Relaxed structures from a DFT study of these cases:
- N on O's site with added H near the interface of amorphous HfO2 on amorphous In2O3
- N on O's site near the interface of amorphous HfO2 on amorphous In2O3

They can include metastable forms and reference structures, such as a clean host or a free molecule. Learned potentials proposed many of the starting structures, and made any amorphous part.

A periodic cell (HHf40In52NO157, charge +2, net moment 2 μB), relaxed in r2SCAN:
251
Lattice="11 0 0 0 11 0 0 0 26.2338" pbc="T T T"
O 10.88 9.524 0.005
Hf 7.718 8.172 0.209
Hf 5.591 5.495 0.317
O 9.524 7.186 0.267
O 5.832 9.493 0.263
O 10.982 4.605 0.408
In 1.809 5.719 0.544
O 3.9 6.463 0.521
In 9.832 0.265 0.623
O 1.063 0.862 0.567
O 7.726 0.911 0.741
O 2.716 3.706 0.99
O 2.783 9.696 1.113
In 5.724 0.365 1.389
In 0.759 2.937 1.404
In 4.306 8.309 1.388
O 3.778 1.296 1.588
O 6.521 7.207 1.646
O 8.662 9.376 1.666
O 9.906 2.017 1.889
In 10.72 8.349 1.881
In 7.92 2.868 2.026
O 5.582 4.621 2.096
O 1.502 7.258 2.068
In 2.122 0.173 2.444
O 6.093 2.036 2.652
In 4.186 3.087 2.689
O 0.992 4.767 2.902
O 8.218 4.684 3.137
O 0.197 10.206 3.063
O 5.623 10.183 3.24
O 1.365 1.969 3.294
In 7.485 9.18 3.328
In 6.444 5.978 3.444
O 4.264 7.501 3.38
In 10.139 5.372 3.601
O 10.013 7.492 3.742
In 2.361 6.446 3.765
In 10.296 1.44 3.911
O 8.254 1.95 4.075
O 3.493 4.523 4.169
O 7.131 7.592 4.524
O 2.676 10.556 4.497
In 6.336 0.943 4.558
O 4.324 1.998 4.648
In 1.57 3.615 4.65
O 10.418 3.446 4.798
In 4.235 9.052 4.831
In 0.783 9.577 5.011
O 7.88 10.396 4.969
O 2.239 8.045 5.28
In 8.239 3.63 5.376
O 6.364 5.027 5.396
O 1.271 5.6 5.556
O 10.729 0.475 5.693
O 9.184 5.524 5.664
In 8.936 7.556 5.653
In 4.774 3.707 5.809
In 3.186 0.869 6.12
O 6.679 2.417 6.195
O 5.097 10.705 6.179
O 1.835 2.583 6.457
O 10.379 8.895 6.492
O 4.612 7.922 6.636
In 9.01 10.577 6.658
In 10.729 4.917 6.939
In 2.589 6.716 6.973
In 6 6.342 7.084
O 4.152 5.196 7.241
O 7.544 7.887 7.219
O 9.647 3.101 7.449
In 0.311 1.6 7.522
O 4.202 2.328 7.479
O 1.885 10.899 7.615
In 5.998 1.348 7.832
In 5.735 9.339 7.843
O 1.49 5.012 8.132
O 7.42 10.779 8.074
O 10.078 6.461 8.254
O 10.142 0.1 8.409
In 2.89 3.592 8.472
O 7.247 5.174 8.592
In 0.41 9.264 8.563
O 1.78 7.671 8.657
O 4.72 10.951 9.034
In 8.289 7.151 9.069
O 5.872 7.675 9.158
In 8.656 3.517 9.284
O 1.449 2.176 9.372
In 2.665 0.375 9.587
O 6.594 2.43 9.56
In 0.616 6.049 9.702
O 9.579 8.846 9.688
In 8.667 10.842 9.976
O 3.944 4.245 10.133
In 5.937 4.444 10.072
O 10.299 4.437 10.111
H 3.295 7.459 10.123
O 1.376 9.978 10.413
O 9.256 1.88 10.624
O 6.744 10.125 10.826
In 5.578 0.888 10.854
In 0.282 2.879 11.087
O 3.523 7.488 11.076
In 5.866 8.209 11.144
O 7.907 7.306 11.178
O 3.594 1.175 11.319
O 7.625 4.368 11.367
O 1.584 4.75 11.486
O 0.462 7.173 11.451
N 5.636 5.993 11.738
In 9.684 8.312 11.799
In 1.905 8.679 11.925
In 3.526 5.299 11.97
O 9.056 10.334 12.039
In 8.252 2.677 12.441
O 6.694 1.292 12.515
O 0.931 1.632 12.75
In 7.677 5.923 12.846
O 10.172 3.729 12.883
In 0.182 5.539 12.948
In 3.017 2.223 13.042
O 4.463 3.696 13.101
O 5.849 8.792 13.136
In 7.218 10.382 13.24
O 0.214 9.06 13.297
O 9.47 6.857 13.405
O 3.158 9.067 13.502
In 10.379 10.956 13.493
O 9.246 1.63 14.02
O 3.826 6.164 13.982
O 7.251 3.629 14.215
O 1.589 3.987 14.175
O 6.478 6.171 14.529
O 3.666 1.02 14.588
Hf 0.131 2.688 14.595
O 8.834 9.46 14.627
Hf 4.585 8.102 14.684
Hf 5.388 4.317 14.831
O 0.716 6.444 14.766
In 2.273 10.44 14.809
O 0.533 0.579 15.15
O 6.915 0.41 15.15
Hf 10.446 8.066 15.16
Hf 2.405 5.55 15.495
Hf 7.961 2.254 15.635
O 9.7 3.671 15.665
O 1.23 8.852 15.699
O 6.267 8.527 15.763
O 3.59 3.911 15.888
O 3.904 9.758 16.037
Hf 4.942 0.646 16.197
O 5.906 2.644 16.232
O 9.146 6.555 16.204
O 3.404 7.2 16.265
Hf 7.13 6.899 16.486
Hf 8.088 10.105 16.497
O 9.169 0.86 16.583
O 0.924 2.502 16.575
O 5.727 5.368 16.699
O 10.023 9.308 16.882
Hf 9.385 4.783 17.289
O 1.76 5.106 17.349
Hf 0.129 0.833 17.409
Hf 2.316 8.545 17.367
O 8.052 3.259 17.491
O 6.269 10.77 17.483
O 3.668 1.199 17.604
Hf 2.582 3.173 17.647
O 7.796 8.401 17.758
O 1.52 10.432 17.856
Hf 6.261 4.02 18.027
O 0.693 7.516 18.088
O 7.652 5.656 18.256
O 4.412 3.477 18.539
O 10.62 4.503 18.764
Hf 9.975 8.651 18.849
O 8.515 10.397 18.799
O 1.511 1.718 18.927
O 10.094 1.605 19.031
Hf 6.588 9.704 19.129
O 3.195 9.085 19.164
Hf 2.939 0.185 19.37
Hf 1.219 5.871 19.355
O 5.836 7.871 19.357
O 3.151 6.332 19.539
O 2.141 3.938 19.618
O 9.048 7.25 19.896
O 4.974 10.743 19.91
Hf 0.244 2.974 20.13
O 6.134 4.503 20.087
Hf 7.143 6.441 20.23
O 10.526 9.962 20.253
Hf 8.954 0.632 20.419
Hf 4.102 3.693 20.521
Hf 4.033 7.717 20.502
O 7.214 1.829 20.58
O 0.486 7.483 20.596
O 3.68 1.731 20.765
O 7.209 10.267 21.046
O 0.297 4.954 21.163
O 1.949 10.778 21.195
O 9.591 2.52 21.336
O 8.445 5.162 21.273
Hf 5.639 0.804 21.535
O 5.479 6.7 21.503
Hf 0.862 9.134 21.733
Hf 7.463 3.518 21.827
Hf 9.907 6.564 21.832
O 1.105 2.502 21.973
O 3.208 4.753 21.966
O 7.807 7.612 21.995
O 2.781 8.098 22.029
O 5.382 2.877 22.142
O 9.329 0.155 22.367
O 10.019 8.556 22.63
O 4.264 10.957 22.724
Hf 2.48 1.094 22.813
Hf 8.058 9.588 22.88
Hf 1.329 4.476 23.006
O 6.467 4.819 23.18
O 0.669 6.498 23.175
Hf 10.239 1.812 23.282
Hf 6.484 6.838 23.383
O 6.792 0.356 23.503
O 8.219 2.815 23.515
Hf 4.449 4.425 23.605
O 6.168 8.869 23.63
O 0.82 0.623 23.805
O 3.003 2.85 23.803
O 1.164 9.067 23.817
O 9.234 6.305 23.891
O 10.769 3.684 23.992
O 4.564 6.463 23.961
Hf 2.629 7.339 23.997
O 2.501 5.255 24.498
Hf 5.032 10.333 24.529
Hf 10.478 7.901 24.679
O 8.589 9.041 24.795
O 3.142 0.458 24.86
O 3.533 8.938 24.913
O 9.363 1.15 25.016
Hf 7.435 1.797 25.093
In 9.406 4.763 25.312
O 6.898 6.586 25.414
O 4.99 3.902 25.497
O 5.491 1.149 25.58
O 1.282 7.394 25.596
Hf 1.788 10.117 25.554
In 3.547 2.268 25.868
O 7.832 3.635 26.189

A periodic cell (HHf40In52NO157), relaxed in r2SCAN:
251
Lattice="11 0 0 0 11 0 0 0 26.2338" pbc="T T T"
O 10.884 9.513 0.009
Hf 7.719 8.154 0.214
Hf 5.548 5.524 0.306
O 9.523 7.171 0.269
O 5.83 9.496 0.251
O 10.968 4.596 0.431
O 3.86 6.487 0.512
In 9.828 0.249 0.629
O 1.062 0.866 0.555
In 1.788 5.719 0.612
O 7.729 0.88 0.737
O 2.711 3.708 0.987
O 2.782 9.722 1.101
In 5.721 0.378 1.378
In 0.759 2.924 1.402
In 4.294 8.326 1.396
O 3.779 1.312 1.587
O 6.469 7.219 1.615
O 8.67 9.359 1.663
O 9.899 2.002 1.883
In 10.738 8.367 1.896
In 7.93 2.905 2.029
O 5.567 4.648 2.084
O 1.531 7.304 2.077
In 2.12 0.191 2.441
O 6.102 2.058 2.614
In 4.186 3.114 2.691
O 1.041 4.81 2.894
O 8.262 4.786 2.963
O 0.203 10.224 3.073
O 5.615 10.216 3.214
O 1.369 1.995 3.282
In 7.476 9.246 3.323
In 6.507 5.98 3.417
O 4.248 7.551 3.378
In 10.155 5.348 3.575
O 10.077 7.466 3.721
In 2.357 6.494 3.798
In 10.277 1.455 3.91
O 8.248 2.07 4.079
O 3.502 4.572 4.176
O 7.194 7.614 4.459
O 2.689 10.619 4.486
In 6.341 1.019 4.552
O 4.347 2.071 4.63
O 10.439 3.455 4.734
In 1.582 3.642 4.662
In 4.235 9.107 4.814
O 7.92 10.505 4.903
In 0.824 9.66 5.056
O 2.245 8.09 5.292
O 6.431 5.081 5.382
In 8.331 3.627 5.531
O 1.306 5.619 5.595
In 9.011 7.558 5.584
O 10.701 0.504 5.69
O 9.267 5.528 5.667
In 4.805 3.804 5.806
In 3.218 0.927 6.128
O 5.111 10.755 6.106
O 6.695 2.469 6.186
O 1.814 2.587 6.45
O 10.415 8.918 6.475
O 4.639 7.995 6.593
In 8.981 10.546 6.659
In 10.788 4.991 7.032
In 2.66 6.76 6.993
In 6.072 6.454 7.071
O 7.677 7.987 7.114
O 4.241 5.283 7.275
O 4.225 2.419 7.401
O 9.647 3.174 7.438
In 0.319 1.601 7.537
O 1.897 10.89 7.572
In 5.72 9.457 7.818
In 6.034 1.483 7.859
O 7.404 10.85 8.05
O 1.611 5.054 8.163
O 10.161 6.536 8.33
O 10.106 0.131 8.377
O 7.32 5.243 8.536
In 2.946 3.572 8.559
O 1.822 7.743 8.65
In 0.352 9.26 8.558
O 4.718 0.094 8.941
In 8.29 7.242 9.032
O 6.003 7.764 8.992
O 1.497 2.129 9.373
In 8.669 3.58 9.357
In 2.662 0.264 9.599
O 6.66 2.512 9.558
O 9.547 8.907 9.676
In 0.725 6.062 9.753
H 3.226 8.252 9.781
O 10.464 4.375 10.018
In 8.641 10.876 9.996
In 5.974 4.683 10.093
O 4.078 3.865 10.237
O 1.145 10.096 10.411
O 9.291 1.876 10.638
O 3.594 8.629 10.611
In 5.57 0.989 10.811
O 6.668 10.162 10.816
In 0.306 2.809 11.088
O 7.888 7.402 11.126
In 5.694 8.186 11.054
O 7.761 4.386 11.307
O 3.59 0.941 11.379
O 1.679 4.838 11.521
O 0.492 7.231 11.453
N 5.466 6.118 11.589
In 9.661 8.309 11.797
In 1.887 8.799 11.867
In 3.671 5.163 12.022
O 9.003 10.323 12.061
In 8.252 2.732 12.45
O 6.69 1.34 12.491
In 7.425 6.033 12.692
O 0.969 1.622 12.768
O 10.233 3.692 12.86
In 0.16 5.544 12.934
In 3.04 2.083 13.021
In 7.11 10.381 13.147
O 4.447 3.543 13.196
O 5.811 8.766 13.163
O 0.207 9.071 13.32
O 9.413 6.827 13.37
O 3.098 8.855 13.547
In 10.249 10.889 13.605
O 9.225 1.641 14.02
O 1.562 3.992 14.231
O 3.91 5.994 14.168
O 7.202 3.599 14.257
O 3.632 0.901 14.599
Hf 0.145 2.662 14.58
O 6.482 6.184 14.581
O 8.802 9.415 14.631
Hf 4.623 7.991 14.686
O 0.702 6.426 14.764
In 2.239 10.319 14.788
Hf 5.343 4.319 14.856
O 6.878 0.369 15.135
Hf 10.411 8.004 15.142
O 0.528 0.535 15.157
Hf 2.376 5.506 15.527
Hf 7.924 2.223 15.628
O 9.701 3.634 15.669
O 1.178 8.798 15.743
O 6.257 8.492 15.834
O 3.561 3.856 15.958
O 3.867 9.699 16.074
Hf 4.91 0.586 16.199
O 9.153 6.518 16.232
O 5.882 2.588 16.283
O 3.367 7.161 16.325
Hf 7.125 6.844 16.498
Hf 8.049 10.056 16.48
O 9.143 0.806 16.566
O 0.911 2.458 16.595
O 5.709 5.33 16.745
O 9.991 9.278 16.877
Hf 9.391 4.732 17.29
Hf 0.106 0.788 17.394
O 1.722 5.062 17.392
Hf 2.305 8.513 17.377
O 8.05 3.217 17.493
O 6.246 10.723 17.488
O 3.647 1.15 17.625
Hf 2.568 3.13 17.661
O 7.804 8.357 17.798
O 1.492 10.399 17.885
Hf 6.25 3.958 18.035
O 0.67 7.485 18.133
O 7.653 5.603 18.271
O 4.402 3.42 18.571
O 10.601 4.455 18.796
Hf 9.934 8.614 18.822
O 8.489 10.376 18.804
O 10.077 1.566 19.029
O 1.493 1.674 18.955
Hf 6.574 9.67 19.131
O 3.17 9.04 19.204
Hf 2.917 0.147 19.373
Hf 1.206 5.831 19.372
O 5.825 7.835 19.381
O 2.128 3.894 19.649
O 3.147 6.273 19.576
O 9.069 7.185 19.903
O 4.961 10.717 19.913
Hf 0.234 2.931 20.134
O 6.13 4.462 20.101
Hf 7.147 6.4 20.22
O 10.502 9.902 20.254
Hf 8.948 0.592 20.417
Hf 4.087 3.66 20.536
Hf 4.024 7.668 20.524
O 7.205 1.793 20.582
O 0.511 7.424 20.652
O 3.659 1.696 20.794
O 7.194 10.235 21.053
O 0.285 4.911 21.191
O 1.929 10.745 21.214
O 9.583 2.482 21.337
O 8.43 5.13 21.296
Hf 5.628 0.768 21.536
O 5.483 6.649 21.522
Hf 0.853 9.094 21.738
Hf 7.451 3.481 21.828
Hf 9.907 6.527 21.84
O 1.088 2.464 21.996
O 3.201 4.728 21.984
O 7.806 7.594 21.987
O 2.788 8.055 22.063
O 5.375 2.84 22.154
O 9.332 0.119 22.369
O 10.017 8.522 22.642
O 4.261 10.914 22.725
Hf 2.483 1.064 22.815
Hf 8.053 9.556 22.881
Hf 1.324 4.445 23.025
O 6.468 4.775 23.201
O 0.646 6.454 23.217
Hf 10.239 1.78 23.281
Hf 6.51 6.796 23.383
O 6.789 0.315 23.505
O 8.221 2.764 23.504
Hf 4.446 4.402 23.617
O 6.168 8.827 23.639
O 0.826 0.587 23.824
O 2.995 2.826 23.81
O 1.16 9.03 23.828
O 9.202 6.281 23.893
O 10.762 3.649 24.015
O 4.585 6.433 24.001
Hf 2.632 7.306 24.029
O 2.508 5.228 24.503
Hf 5.039 10.305 24.535
Hf 10.475 7.871 24.688
O 8.587 9.019 24.797
O 3.154 0.444 24.858
O 3.526 8.921 24.922
O 9.369 1.11 25.012
Hf 7.444 1.768 25.097
In 9.403 4.75 25.322
O 6.913 6.556 25.42
O 4.98 3.894 25.512
Hf 1.782 10.119 25.541
O 5.492 1.142 25.567
O 1.269 7.358 25.612
In 3.545 2.261 25.871
O 7.853 3.587 26.167

A periodic cell (HHf40In52NO157, charge +5, net moment 1 μB), relaxed in r2SCAN:
251
Lattice="11 0 0 0 11 0 0 0 26.2338" pbc="T T T"
O 10.895 9.509 0.023
Hf 5.391 5.49 0.148
O 9.523 7.197 0.289
Hf 7.742 8.226 0.251
O 5.834 9.507 0.265
O 10.944 4.6 0.512
In 9.818 0.232 0.615
O 1.101 0.849 0.552
O 3.798 6.527 0.598
O 7.723 0.89 0.75
In 1.739 5.75 0.712
O 2.731 3.714 0.968
O 2.8 9.708 1.127
In 5.729 0.374 1.393
In 0.794 2.881 1.353
In 4.339 8.348 1.453
O 3.801 1.314 1.599
O 8.675 9.404 1.733
O 9.948 1.965 1.871
O 5.575 4.664 1.938
O 6.568 7.484 1.857
In 10.686 8.405 1.929
In 7.972 2.81 1.97
O 1.443 7.333 2.163
In 2.152 0.176 2.451
O 6.122 2.068 2.659
In 4.23 3.119 2.663
O 8.365 4.682 2.866
O 1.127 4.823 2.926
O 0.207 10.251 3.128
In 6.663 5.852 3.243
O 1.399 1.978 3.279
In 7.364 9.041 3.335
O 5.588 10.204 3.277
O 4.199 7.579 3.438
In 10.205 5.318 3.503
O 9.96 7.435 3.712
In 2.375 6.501 3.823
In 10.344 1.388 3.884
O 8.307 1.936 4.077
O 3.579 4.492 4.199
In 6.388 0.935 4.529
O 2.663 10.605 4.535
In 1.656 3.592 4.646
O 7.106 7.402 4.609
O 4.368 1.946 4.683
O 10.504 3.429 4.759
In 4.186 9.12 4.859
O 7.823 10.302 4.966
O 6.495 4.817 5.144
In 0.808 9.616 5.072
O 2.233 8.081 5.379
In 8.355 3.522 5.461
O 9.249 5.465 5.615
O 1.435 5.57 5.619
In 9.059 7.505 5.619
O 10.647 0.448 5.728
In 4.859 3.662 5.785
In 3.203 0.887 6.156
O 6.743 2.332 6.24
O 5.084 10.695 6.296
In 6.19 6.486 6.425
O 1.827 2.558 6.514
O 10.396 8.874 6.519
O 4.633 7.922 6.633
In 8.94 10.478 6.666
In 10.826 4.892 6.889
In 2.7 6.726 7.043
O 7.607 7.929 7.144
O 4.563 5.24 7.256
O 9.711 3.067 7.416
In 0.27 1.492 7.507
O 4.253 2.414 7.556
O 1.874 10.882 7.617
In 5.973 1.224 7.802
In 5.73 9.247 7.922
O 1.603 5.001 8.152
O 10.12 6.428 8.202
O 7.403 10.681 8.165
O 7.454 5.093 8.275
O 10.097 10.974 8.466
In 2.744 3.404 8.566
In 0.344 9.172 8.574
O 1.736 7.649 8.65
In 5.691 4.466 9.039
In 8.249 7.034 8.956
O 4.699 10.898 9.098
In 8.636 3.481 9.2
O 6.099 7.657 9.272
O 1.338 2.059 9.404
O 6.576 2.465 9.447
In 2.622 0.267 9.605
In 0.626 6.025 9.666
O 9.443 8.668 9.8
In 8.599 10.745 10.01
O 4.013 4.254 10.062
O 10.263 4.423 10.115
O 1.355 9.87 10.435
O 9.181 1.885 10.642
In 5.519 0.965 10.84
O 6.608 10.085 11.004
In 0.213 2.859 11.064
O 7.4 4.48 11.152
O 7.85 6.692 11.184
In 5.674 8.171 11.196
O 3.517 1.235 11.278
O 3.754 7.267 11.358
O 1.661 4.595 11.472
O 0.559 7.111 11.455
In 9.752 8.236 11.847
In 2.079 8.552 11.845
In 3.627 5.267 11.866
N 7.812 5.537 11.88
O 9.021 10.249 12.036
In 8.135 2.685 12.354
O 6.633 1.296 12.516
O 0.816 1.741 12.763
In 0.441 5.543 12.94
In 2.941 2.274 13.011
O 4.442 3.721 13.029
O 10.017 3.96 12.997
O 5.982 8.473 13.23
In 7.151 10.306 13.21
O 0.284 9.115 13.292
O 9.672 6.963 13.483
O 3.225 9.14 13.46
In 10.309 10.964 13.495
H 6.634 6.997 13.913
O 9.201 1.7 13.969
In 8.622 5.28 14.084
O 7.222 3.637 14.196
O 1.549 4.001 14.208
O 4.036 6.072 14.187
O 6.749 6.222 14.522
O 3.625 1.068 14.554
Hf 0.078 2.704 14.633
O 8.846 9.486 14.632
In 2.241 10.483 14.74
Hf 5.263 4.325 14.814
O 0.803 6.477 14.804
Hf 4.471 8.157 14.791
O 6.891 0.367 15.112
O 0.499 0.612 15.13
Hf 10.536 8.147 15.14
Hf 7.882 2.185 15.624
O 9.58 3.797 15.605
Hf 2.431 5.554 15.588
O 1.283 8.909 15.701
O 6.179 8.478 15.818
O 3.568 3.854 15.867
O 3.862 9.8 16.025
O 9.042 6.428 16.123
Hf 4.891 0.648 16.202
O 5.87 2.618 16.191
O 3.362 7.234 16.341
O 9.146 0.879 16.547
Hf 8.097 10.108 16.505
O 0.8 2.54 16.597
O 5.745 5.337 16.641
Hf 7.082 6.928 16.625
O 10.039 9.33 16.889
Hf 0.09 0.813 17.437
Hf 9.314 4.739 17.405
O 1.784 5.082 17.395
Hf 2.258 8.562 17.45
O 8.009 3.205 17.493
O 6.258 10.759 17.455
O 3.619 1.191 17.598
Hf 2.532 3.124 17.685
O 7.838 8.399 17.765
O 1.477 10.419 17.917
Hf 6.223 4 18.035
O 0.657 7.493 18.102
O 7.63 5.627 18.296
O 4.377 3.472 18.514
O 10.617 4.488 18.795
O 8.497 10.407 18.779
O 1.485 1.704 18.921
Hf 9.959 8.648 18.884
O 10.07 1.597 19.028
Hf 6.566 9.701 19.135
O 3.194 9.072 19.204
Hf 2.924 0.165 19.417
Hf 1.22 5.855 19.411
O 5.843 7.84 19.355
O 2.127 3.907 19.635
O 3.145 6.328 19.573
O 9.015 7.247 19.904
O 4.972 10.741 19.898
O 6.09 4.499 20.079
Hf 0.231 2.951 20.166
Hf 7.11 6.434 20.319
O 10.497 9.945 20.282
Hf 8.937 0.611 20.43
Hf 4.085 3.662 20.518
O 7.197 1.801 20.565
O 0.47 7.463 20.628
Hf 4.031 7.698 20.563
O 3.65 1.704 20.772
O 7.206 10.226 21.037
O 0.302 4.93 21.181
O 1.93 10.74 21.201
O 9.575 2.495 21.336
O 8.45 5.126 21.258
Hf 5.636 0.774 21.557
O 5.473 6.724 21.598
Hf 7.472 3.477 21.82
Hf 0.85 9.104 21.782
O 3.207 4.736 21.945
Hf 9.883 6.541 21.865
O 1.081 2.468 21.99
O 7.816 7.571 22.021
O 5.374 2.85 22.131
O 2.76 8.026 22.082
O 9.31 0.135 22.372
O 10.008 8.534 22.661
O 4.249 10.899 22.708
Hf 2.476 1.06 22.825
Hf 8.049 9.569 22.896
Hf 1.312 4.444 23.037
O 6.488 4.79 23.164
O 0.57 6.437 23.246
Hf 10.23 1.776 23.296
O 6.765 0.312 23.467
O 8.209 2.746 23.486
Hf 6.599 6.778 23.5
Hf 4.45 4.384 23.557
O 6.19 8.806 23.673
O 0.812 0.566 23.801
O 2.985 2.823 23.787
O 9.092 6.295 23.921
O 1.167 9.005 23.858
O 10.759 3.65 24.037
Hf 2.643 7.298 24.074
O 4.669 6.365 24.173
O 2.534 5.231 24.452
Hf 5.038 10.293 24.53
Hf 10.47 7.873 24.715
O 3.148 0.429 24.844
O 8.595 9.054 24.82
O 3.541 8.906 24.939
O 9.351 1.095 25.009
Hf 7.43 1.773 25.087
O 4.984 3.808 25.432
In 9.411 4.757 25.353
O 5.495 1.11 25.568
O 6.89 6.581 25.581
O 1.269 7.325 25.628
Hf 1.798 10.104 25.57
In 3.539 2.232 25.858
O 7.877 3.55 26.135

A periodic cell (HHf40In52NO157, charge +5, net moment 1 μB), relaxed in r2SCAN:
251
Lattice="11 0 0 0 11 0 0 0 26.2338" pbc="T T T"
O 10.899 9.52 0.015
Hf 5.398 5.487 0.129
Hf 7.745 8.237 0.226
O 9.523 7.207 0.281
O 5.831 9.514 0.267
O 10.91 4.619 0.546
In 9.812 0.237 0.606
O 1.101 0.86 0.552
O 3.805 6.521 0.594
O 7.712 0.901 0.742
In 1.742 5.743 0.671
O 2.716 3.718 0.969
O 2.788 9.706 1.128
In 5.72 0.383 1.387
In 0.784 2.888 1.361
In 4.333 8.352 1.422
O 3.792 1.322 1.6
O 8.687 9.428 1.704
O 9.942 1.97 1.87
O 5.573 4.671 1.93
O 6.597 7.498 1.85
In 10.698 8.408 1.903
In 7.959 2.803 1.952
O 1.433 7.301 2.156
In 2.145 0.181 2.445
O 6.111 2.077 2.659
In 4.224 3.127 2.665
O 1.118 4.803 2.942
O 8.306 4.623 3.032
O 0.214 10.237 3.132
In 6.588 5.897 3.248
O 1.386 1.975 3.293
In 7.384 9.055 3.306
O 5.598 10.208 3.274
O 4.229 7.557 3.41
In 10.202 5.332 3.468
O 9.912 7.428 3.657
In 2.394 6.481 3.804
In 10.337 1.381 3.887
O 8.298 1.887 4.048
O 3.562 4.505 4.201
In 6.385 0.928 4.529
O 2.686 10.599 4.526
O 7.08 7.436 4.612
O 4.369 1.97 4.679
In 1.632 3.592 4.661
O 10.466 3.439 4.764
In 4.218 9.114 4.827
O 7.854 10.281 4.956
O 6.432 4.872 5.144
In 0.836 9.614 5.07
In 8.291 3.609 5.266
O 2.262 8.068 5.346
O 1.434 5.57 5.639
In 9.041 7.54 5.57
O 10.672 0.446 5.729
O 9.237 5.501 5.653
In 4.838 3.681 5.802
In 3.213 0.891 6.139
O 6.765 2.391 6.211
O 5.121 10.727 6.26
O 1.842 2.556 6.509
In 6.201 6.509 6.455
O 10.416 8.857 6.506
O 4.656 7.954 6.62
In 8.966 10.482 6.653
In 10.813 4.916 6.904
In 2.728 6.723 7.015
O 7.642 7.938 7.155
O 4.546 5.264 7.286
In 0.298 1.489 7.514
O 4.251 2.409 7.545
O 9.828 3.081 7.521
O 1.888 10.886 7.611
In 5.987 1.245 7.75
In 5.759 9.261 7.923
O 7.423 10.714 8.129
O 1.585 4.967 8.186
O 7.463 5.096 8.283
O 10.184 6.415 8.3
O 10.117 10.96 8.467
In 2.78 3.408 8.589
O 1.796 7.672 8.618
In 0.351 9.157 8.571
In 8.285 7.033 8.958
O 4.707 10.889 9.045
In 8.55 3.378 9.121
In 5.695 4.576 9.117
O 6.09 7.614 9.243
O 1.351 2.07 9.424
O 6.56 2.479 9.415
In 2.637 0.246 9.592
In 0.767 6.086 9.696
O 9.462 8.662 9.82
In 8.616 10.72 10.003
O 4.011 4.276 10.106
O 10.127 4.486 10.205
O 1.372 9.851 10.424
O 9.217 1.921 10.622
In 5.549 0.919 10.779
O 6.666 10.063 10.892
In 0.257 2.814 11.091
O 7.34 4.492 11.132
H 9.726 4.709 11.065
O 3.557 1.216 11.239
O 7.797 6.707 11.18
In 5.687 8.157 11.177
O 3.747 7.258 11.336
O 1.601 4.644 11.416
O 0.557 7.127 11.478
In 3.609 5.274 11.944
N 7.726 5.554 11.873
In 9.762 8.269 11.884
In 2.087 8.562 11.872
O 9.035 10.283 12.046
In 8.135 2.661 12.357
O 6.641 1.265 12.457
O 0.905 1.773 12.789
O 9.979 4.001 12.863
In 3.031 2.227 13.004
In 0.439 5.571 13.001
O 4.459 3.725 13.069
O 5.907 8.632 13.169
In 7.151 10.32 13.199
O 0.281 9.101 13.308
O 9.668 6.936 13.479
O 3.206 9.101 13.494
In 10.276 10.915 13.605
O 9.254 1.714 13.956
O 7.229 3.551 14.135
In 8.507 5.324 14.068
O 4.003 6.083 14.144
O 1.529 4.061 14.199
O 3.658 1.03 14.544
Hf 0.107 2.717 14.632
O 8.854 9.478 14.623
O 6.663 6.019 14.729
Hf 4.563 8.131 14.739
In 2.263 10.457 14.768
Hf 5.333 4.362 14.862
O 0.8 6.491 14.855
O 6.903 0.379 15.1
O 0.537 0.623 15.144
Hf 10.519 8.111 15.19
O 9.592 3.843 15.538
Hf 7.905 2.183 15.621
Hf 2.457 5.571 15.603
O 1.261 8.915 15.729
O 6.25 8.505 15.797
O 3.552 3.86 15.883
O 3.906 9.785 16.014
O 9.065 6.481 16.15
Hf 4.902 0.64 16.198
O 5.893 2.638 16.197
O 3.395 7.247 16.328
O 9.157 0.856 16.527
Hf 8.069 10.071 16.5
O 0.794 2.562 16.593
Hf 7.027 6.873 16.613
O 5.607 5.346 16.823
O 10.022 9.324 16.892
Hf 0.098 0.815 17.431
Hf 9.341 4.766 17.369
O 1.79 5.099 17.41
Hf 2.278 8.553 17.442
O 8.042 3.228 17.45
O 6.266 10.771 17.456
O 3.604 1.177 17.572
Hf 2.551 3.14 17.673
O 7.82 8.388 17.777
O 1.482 10.417 17.917
Hf 6.235 3.971 18.069
O 0.661 7.501 18.106
O 7.656 5.606 18.297
O 4.391 3.399 18.545
O 10.618 4.493 18.789
O 8.49 10.406 18.78
O 1.485 1.712 18.912
Hf 9.94 8.645 18.872
O 10.07 1.594 19.023
Hf 6.565 9.701 19.131
O 3.195 9.071 19.211
Hf 2.92 0.169 19.404
Hf 1.219 5.858 19.408
O 5.837 7.845 19.373
O 2.128 3.91 19.639
O 3.149 6.318 19.581
O 9.032 7.228 19.908
O 4.969 10.763 19.881
O 6.088 4.501 20.099
Hf 0.228 2.956 20.155
Hf 7.118 6.433 20.299
O 10.487 9.938 20.278
Hf 8.934 0.614 20.423
Hf 4.073 3.663 20.525
O 7.192 1.809 20.559
O 0.483 7.458 20.638
Hf 4.033 7.69 20.565
O 3.635 1.703 20.792
O 7.194 10.234 21.037
O 0.294 4.93 21.186
O 1.923 10.744 21.195
O 9.571 2.499 21.331
O 8.438 5.133 21.277
Hf 5.626 0.779 21.544
O 5.478 6.709 21.603
Hf 7.464 3.482 21.822
Hf 0.848 9.107 21.77
Hf 9.886 6.542 21.857
O 1.072 2.472 21.991
O 3.197 4.745 21.96
O 7.813 7.586 22.009
O 5.367 2.852 22.136
O 2.767 8.029 22.087
O 9.308 0.139 22.368
O 10.01 8.536 22.655
O 4.25 10.893 22.702
Hf 2.474 1.061 22.814
Hf 8.049 9.571 22.887
Hf 1.31 4.445 23.038
O 6.486 4.777 23.192
Hf 10.23 1.779 23.288
O 0.568 6.438 23.255
O 6.765 0.317 23.471
O 8.214 2.756 23.489
Hf 6.599 6.775 23.479
Hf 4.447 4.379 23.558
O 6.199 8.804 23.688
O 0.81 0.568 23.799
O 2.974 2.825 23.788
O 1.171 9.009 23.849
O 9.087 6.302 23.915
O 10.763 3.648 24.052
Hf 2.646 7.301 24.068
O 4.666 6.36 24.174
O 2.519 5.234 24.475
Hf 5.039 10.299 24.522
Hf 10.473 7.879 24.702
O 3.147 0.429 24.837
O 8.611 9.071 24.812
O 3.544 8.905 24.945
O 9.345 1.103 25.007
Hf 7.423 1.774 25.075
In 9.406 4.758 25.339
O 4.971 3.802 25.437
O 5.487 1.113 25.566
O 6.89 6.59 25.572
O 1.272 7.346 25.628
Hf 1.797 10.104 25.557
In 3.521 2.232 25.856
O 7.866 3.567 26.142
